ωB97X gives the sodium silver hafnium sulfide NaAg3HfS4 in P-43m, cubic a calculated min. direct gap of 7.392 eV.
TASK predicts that Cu2CdGeTe4 in I-42m, tetragonal has a calculated min. direct gap of 0.422 eV.
evGW0@r2SCAN predicts that ordered Ge0.125Si0.875 in Cm, monoclinic has a calculated min. direct gap of 1.501 eV.
GW (G₀W₀@r2SCAN) gives KrCl2 in P42/mnm a calculated min. direct gap of 7.508 eV.